Calculations on the (001) surface plane of SrSnO₂ (space group Pmmn) with the study of adsorption in HSE06 (starting from r2SCAN+rVV10's structures) yield a ΔE_ads(CO) at the HSE06 level of -0.08 eV. Calculations on the (101) surface plane of MgBeSe₂ (space group I4̄2d) with r2SCAN meta-GGA yield an E_surf of 0.65 J/m2. Calculations on Ti₅In (space group Cmmm) with r2SCAN meta-GGA yield a K_0 of 108 GPa. Calculations on As replacing Sn in Cd₂SnSiP₄ (space group I4̄) with the study of a defect (r2SCAN, against HSE06's band edges) yield a defect formation energy E_f (E_F at midgap, most favorable chemical potentials) of 1.34 eV and an E_form (lowest-energy defect site, midgap E_F, growth conditions favouring the defect) of 1.34 eV. Calculations on HoFe₂Si₂ (space group I4/mmm) with r2SCAN meta-GGA (remark: 4f levels left out) yield a calculated band gap E_g of 0.00 eV. Calculations on TlYTe4 (space group P4/nbm) with r2SCAN meta-GGA yield a magnetization M of 0.00 μB per atom. Calculations on NdCo₂B₂ (space group I4/mmm) with r2SCAN meta-GGA (remark: 4f moments left out) yield a magnetization M of 0.00 μB per atom. Experimentally, it has a saturation moment per atom of 0.252 μB. Calculations on Ta3Si (space group P42/n) with r2SCAN meta-GGA yield an area fraction of {001} facets in the Wulff shape of 3.7 %. Calculations on Pd₅Au₂Ga (space group I4/mmm) with r2SCAN meta-GGA yield a formation enthalpy of -0.29 eV atom⁻¹. With r2SCAN meta-GGA, we obtain for SmMgPd (space group P-62m) a K_0 of 72 GPa. With r2SCAN meta-GGA, we obtain for the (001) surface plane of NaNd(SeO₄)₂ (space group P1̄) (on: cation) an adsorption energy for H₂O bound to a cationic metal or metalloid centre of -0.95 eV, an adsorption energy for NH₃ bound to a cationic metal or metalloid centre of -1.09 eV and an adsorption energy difference (H₂O minus NH₃) at a metal or metalloid cation site of 0.14 eV. With r2SCAN+rVV10, we obtain for Ni₅SbSe₂ (space group I4/mmm) (spin polarization neglected) a crystal density of 7.81 g cm⁻³, a cohesive energy of 4.35 eV atom⁻¹ and a total density of states (TDOS) at E_F of 0.661 per eV per atom. Calculations on Ca₂RhZn₃ (space group R3̄m) with r2SCAN+rVV10 yield an elongation of the equilibrium crystal shape of 1.09, a flatness of the equilibrium crystal habit of 1, a Wulff area ratio A_{hkl}/A_total for the dominant form of 29 %, a Wulff-averaged surface energy of 1.065 J/m2, an energy of formation for a particle 5 nanometres in size of -0.253 eV atom⁻¹ and a sphericity of the Wulff shape of 0.97. With r2SCAN meta-GGA, we obtain for the (100) surface plane of InGaN₂ (space group Pna2₁) an E_surf of 1.59 J/m2. Calculations on Zn replacing Ga in GaGeO₃ (space group P3̄1m) with r2SCAN, against HSE06's band edges yield an acceptor ionisation energy (E_A − E_V) of 1.09 eV, an energy separation between the deepest defect level and the nearest band edge of 1.09 eV, a defect luminescence band maximum of 2.26 eV and a classical carrier capture barrier ΔE_b of 2.19 eV. With r2SCAN+rVV10, we obtain for TiCu₃Zn (space group Cmcm) a crystal density of 8.00 g cm⁻³, an E_hull (compound itself excluded from the hull) of 22 meV/atom, a cohesive energy of 3.92 eV atom⁻¹ and a total density of states (TDOS) at E_F of 0.28 per eV per atom. With HSE06 hybrid DFT, we obtain for distrontium cerium oxide (Sr₂CeO₄) (space group Pbam) a calculated band gap E_g of 4.28 eV. With r2SCAN meta-GGA, we obtain for HfTi₂N₂ (space group Immm) a cell volume per atom of 12.3 Å3/atom. With r2SCAN meta-GGA, we obtain for the (112) surface plane of Nd₅Pd₂Bi (space group I4/mcm) an electron work function of 2.75 eV. Calculations on ZrIn31Sn16S16 (space group P2) with r2SCAN+rVV10 yield a formation enthalpy of -0.29 eV atom⁻¹. Calculations on V₃Mn₄Al (space group Im3̄m) with r2SCAN meta-GGA yield a G of 84 GPa and an elastic modulus of 199 GPa. Calculations on Pt₂HfSi (space group Cmcm) with DFT (PBEsol) yield a formation enthalpy of -1.08 eV atom⁻¹. Calculations on the (100) surface plane of NaSn₃Se₄ (space group I4/mmm) with r2SCAN+rVV10 yield an electron work function of 4.58 eV. Calculations on Sr15BeCo8Nb8O48 (space group P1) with r2SCAN+U yield a crystal density of 5.86 g cm⁻³ and an E_hull (compound itself excluded from the hull) of 38 meV/atom.